{"compound": "Ca4Pt2In5", "space_group": "P2/m, #10", "method": "DFT-r2SCAN", "enthalpy of formation [eV per atom]": -0.7}
{"compound": "C16H14N4O6", "space_group": "C2/c", "method": "r2SCAN+rVV10", "electron effective mass along an axis tilted 12 degrees from [10−1] [m₀]": 2.4, "electron effective mass along [010] [m₀]": 5.4, "electron effective mass along an axis tilted 16 degrees from [101] [m₀]": 6.6}
{"compound": "TiAl12", "space_group": "Im-3, #204", "method": "DFT-r2SCAN", "bare conduction-electron plasma energy E_p [eV]": 4.28, "lowest bulk plasmon energy [eV]": 15.95, "localised surface plasmon Q factor (−ε_1/ε_2) for 633 nm light": 0.57, "solar absorptivity of the opaque material [%]": 24, "daylight transmission at 10 nm thickness [%]": 9, "average interband ε₂ between 800 and 2500 nm": 91}
{"compound": "Rb2Co[B6O7(OH)6]2·4H2O", "space_group": "P-1, #2", "method": "r2SCAN+U", "minimum hydrogen–oxygen bond distance d_min [angstrom]": 0.97, "minimum boron–oxygen bond distance d_min [angstrom]": 1.35, "minimum cobalt–oxygen bond distance d_min [angstrom]": 2.09, "minimum rubidium–oxygen bond distance d_min [angstrom]": 2.85}
{"compound": "PaOIBr", "space_group": "R3m, #160", "method": "DFT-HSE06", "calculated bandgap [eV]": 1.8}
{"compound": "Ba2DySbO6", "space_group": "Fm-3m, #225", "method": "r2SCAN shifted to the HSE06 gap", "remark": "4f levels left out", "static index of refraction (electronic only)": 1.93, "electronic dielectric constant": 3.74, "n(589 nm)": 1.96, "V_d": 46, "direct absorption edge (α = 1 μm⁻¹) [eV]": 6.18, "calculated excess of the optical onset over the energy gap [eV]": 0.54}
{"compound": "La7MgNi2", "space_group": "P4/mbm", "method": "DFT-r2SCAN", "occupation n_5d per La atom": 2.4, "lanthanum 5d band centre (filled states only, Fermi level at zero) [eV]": -1.19, "occupation n_4f per La atom": 0.1, "lanthanum 4f band centre (filled states only, Fermi level at zero) [eV]": -1.05, "occupation n_3d per Ni atom": 8.8, "nickel 3d band centre (filled states only, Fermi level at zero) [eV]": -2.03}
{"compound": "MnV4O12", "space_group": "C2, #5", "method": "r2SCAN+U shifted to the HSE06 gap", "n (λ = 589 nm, E at 25° to c)": 2.26, "index of refraction at 44° to the a-axis for a wavelength of 589 nm": 2.35, "b-axis refractive index at 589 nm": 2.36}
{"compound": "NpI3Cl", "space_group": "Cmcm, #63", "method": "r2SCAN+rVV10", "occupied Cl 3p band centre relative to the VBM [eV]": -2.61}
{"compound": "Ag2GaTe3", "space_group": "Cc, #9", "method": "r2SCAN+rVV10", "density of states at the Fermi level with spin-orbit coupling [per eV per atom]": 0.44}
{"compound": "Y2PtGa", "space_group": "P21/m", "method": "DFT-r2SCAN", "occupation n_4d per Y atom": 2.0, "yttrium 4d band centre (filled states only, Fermi level at zero) [eV]": -2.15, "occupation n_5d per Pt atom": 8.9, "platinum 5d band centre (filled states only, Fermi level at zero) [eV]": -3.50, "occupation n_4s per Ga atom": 1.3, "gallium 4s band centre (filled states only, Fermi level at zero) [eV]": -6.24}
{"compound": "Dy2Ru3Ge5", "space_group": "Ibam, #72", "system": "Ru-99 Mossbauer data", "method": "DFT-r2SCAN", "site-averaged isomer shift δ_IS (rel. to Ru metal) [mm/s]": -0.44}
{"compound": "La4S7", "space_group": "I-42m, #121", "method": "DFT-HSE06", "calculated bandgap [eV]": 0.0}
{"compound": "LaMnO3", "space_group": "P4/mbm, #127", "method": "DFT-HSE06", "calculated bandgap E_g for a single spin orientation [eV]": 4.86}
{"compound": "TaMo5", "space_group": "P4/mmm, #123", "method": "DFT-r2SCAN", "ε′(633 nm)": 0.41, "imaginary relative permittivity (2nk) at 633 nm": 27}
{"compound": "La3Pt4Ge2", "space_group": "C2/m, #12", "method": "DFT-r2SCAN", "ε′(633 nm)": -5.2, "imaginary relative permittivity (2nk) at 633 nm": 14}
{"compound": "Cs2PaF7", "space_group": "C2/c, #15", "method": "DFT-r2SCAN", "mean Bader atomic volume of cesium [Å^3]": 34.2, "mean Bader atomic volume of protactinium [Å^3]": 13.9, "mean Bader atomic volume of fluorine [Å^3]": 14.6}
{"compound": "Ga4VO8", "space_group": "C2/m, #12", "method": "r2SCAN+U", "elastic constant C46 [GPa]": -7.2}
{"compound": "LaAu5Ga3", "space_group": "Cmcm", "method": "DFT-r2SCAN", "ε′(633 nm)": -8.5, "imaginary relative permittivity (2nk) at 633 nm": 19}
{"compound": "TlFe2Cl6", "space_group": "C2", "method": "r2SCAN+U+rVV10", "occupied Cl 3p band centre relative to the VBM [eV]": -2.63}
{"compound": "La2TiVN5", "space_group": "Cmc21, #36", "method": "DFT-r2SCAN", "V quadrupolar coupling magnitude [MHz]": 5.38, "frequency of the uppermost V NQR line [MHz]": 1.07}
{"compound": "La3Rh8Pt", "space_group": "R-3m, #166", "method": "DFT-r2SCAN", "enthalpy of formation [eV per atom]": -0.6}
{"compound": "Y2AgAu", "space_group": "P4/mmm", "method": "DFT-r2SCAN", "occupation n_4d per Y atom": 2.1, "yttrium 4d band centre (filled states only, Fermi level at zero) [eV]": -2.25, "occupation n_4d per Ag atom": 9.7, "silver 4d band centre (filled states only, Fermi level at zero) [eV]": -5.19, "occupation n_5d per Au atom": 9.6, "gold 5d band centre (filled states only, Fermi level at zero) [eV]": -5.07}
{"compound": "LiSrPuSe3", "space_group": "P21/m, #11", "method": "r2SCAN+rVV10 shifted to the HSE06 gap", "calculated excess of the optical onset over the energy gap [eV]": 0.38, "direct absorption edge (α = 10 μm⁻¹) [eV]": 3.26, "direct contribution to the absorption coefficient at 589 nm [per μm]": 4.0, "ideal solar cell efficiency for a 0.5 μm thick absorber with direct absorption only [%]": 19.5}